hybrid DFT (HSE06) gives an In substitutional on Si in Ag2 Be1 Si1 Te4 (I$\bar{4}$) (1 of 4 replaced) an energy of substitution of -0.03 eV.

optB88-vdW predicts that arsenic replacing tin (AsSn) in intermetallic MgLaSn (P6$_{3}$/mmc, No. 194) (1 of 12 replaced) (remark: doubtful: it includes the strain energy of another functional's geometry) has an energy of substitution of -0.60 eV.

DFT-PBEsol gives Mg substituting for Ca (6-fold site) in Ca4PdO6 (R-3c) (1 in 16) an energy of substitution of 0.68 eV.

MACE-MPA-0 (machine-learned potential) predicts that germanium replacing carbon (GeC) (4-fold site) in Zr$_{2}$Al$_{2}$Si$_{2}$C$_{5}$ (R$\bar{3}$m, No. 166) (1 of 15 replaced) has an energy of substitution of 2.95 eV.

PET-MAD-S 1.6 (machine-learned potential) predicts that Cl substituting for S (site 5 of 5) in Sn4S5SeTe2 (Pm) (1 in 10) (remark: doubtful: it includes the strain energy of another functional's geometry) has an energy of substitution of -0.48 eV.

DFT-PBEsol gives zirconium replacing scandium (ZrSc) in intermetallic BaScAu (P4/nmm, No. 129) (1 of 8 replaced) an energy of substitution of 0.48 eV.

hybrid DFT (HSE06) gives zirconium replacing iron (ZrFe) (site 2 of 2) in β-FeSi$_{2}$ (1 of 16 replaced) (remark: doubtful: two programs disagree under PBEsol) an energy of substitution of 2.82 eV.

TM gives arsenic replacing antimony (AsSb) (4-fold site) in strontium silver bismuth antimonide Sr$_{2}$Ag$_{4}$BiSb$_{3}$ (C222, No. 21) (1 of 9 replaced) (remark: doubtful: it includes the strain energy of another functional's geometry) an energy of substitution of 0.13 eV.

DFT (r2SCAN) predicts that antimony replacing silicon (SbSi) (3-fold site) in lanthanum copper silicide La$_{2}$CuSi$_{2}$ (C2/m, No. 12) (1 of 12 replaced) has an energy of substitution of -0.29 eV.

DFT (r2SCAN) gives Re substituting for Sn in SnSb2Te4 (R-3m) (1 in 4) (remark: doubtful: it includes the strain energy of another functional's geometry) an energy of substitution of 2.88 eV.

hybrid DFT (HSE06) gives lead replacing indium (PbIn) in InGaAsSb (P3m1, No. 156) (1 of 9 replaced) (remark: doubtful: it includes the strain energy of another functional's geometry) an energy of substitution of 1.42 eV.

DFT-PBEsol predicts that N substituting for C in TiCrC2 (P63/mmc) (1 in 16) has an energy of substitution of -1.40 eV.

r2SCAN+SOC predicts that sulfur replacing tellurium (STe) (site 1 of 2) in strontium tin telluride SrSn$_{2}$Te$_{3}$ (C2/m, No. 12) (1 of 15 replaced) (remark: doubtful: it includes the strain energy of another functional's geometry) has an energy of substitution of -0.57 eV.

HSE06+D3(BJ) predicts that Sb substituting for Ta in TaNb2MoS8 (P-6m2) (1 in 4) (remark: doubtful: it includes the strain energy of another functional's geometry) has an energy of substitution of 5.38 eV.

DFT-PBEsol predicts that lutetium replacing molybdenum (LuMo) in scheelite-type BaMoO$_{4}$ (I4$_{1}$/a, No. 88) (1 of 4 replaced) has an energy of substitution of 5.07 eV.

DFT-PBEsol predicts that iodine replacing tellurium (ITe) (site 1 of 2) in Li$_{2}$In$_{2}$STe$_{3}$ (C2, No. 5) (1 of 12 replaced) has an energy of substitution of 0.30 eV.

optB88-vdW predicts that silicon replacing aluminum (SiAl) in yttrium aluminum nitride Y$_{3}$AlN (Pm$\bar{3}$m, No. 221) (1 of 8 replaced) (remark: doubtful: it includes the strain energy of another functional's geometry) has an energy of substitution of 0.04 eV.

PET-OMat-S (machine-learned potential) predicts that a Re substitutional in α-Sn (Fd-3m) (1 of 32 replaced) has an energy of substitution of 3.61 eV.

MACE-MPA-0 (machine-learned potential) predicts that vanadium replacing titanium in intermetallic TiCo$_{4}$Au (F$\bar{4}$3m, No. 216) (1 of 4 replaced) has an energy of substitution of 1.15 eV.

PET-OMat-S (machine-learned potential) predicts that gallium replacing cadmium (GaCd) in cadmium mercury zinc sulfide CdHgZn$_{2}$S$_{4}$ (Pm, No. 6) (1 of 4 replaced) has an energy of substitution of 0.03 eV.

DFT-PBEsol predicts that bismuth replacing sulfur (BiS) (next to 1 Ag, 2 Y and 1 Zr) in yttrium silver zirconium sulfide YAgZrS$_{4}$ (Imma, No. 74) (1 of 16 replaced) has an energy of substitution of 3.70 eV.

DFT-PBEsol predicts that Zn substituting for Pt in Sr5Pt2Sn (Fmmm) (1 in 8) has an energy of substitution of 1.48 eV.

DFT (r2SCAN) gives silicon replacing indium (SiIn) (site 2 of 3) in In$_{3}$Al$_{3}$P$_{5}$As (P1, No. 1) (1 of 6 replaced) an energy of substitution of 1.42 eV.

DFT-PBEsol gives cadmium replacing copper (CdCu) in intermetallic Sc$_{4}$AgCu$_{2}$Zn (R$\bar{3}$m, No. 166) (1 of 8 replaced) an energy of substitution of -0.09 eV.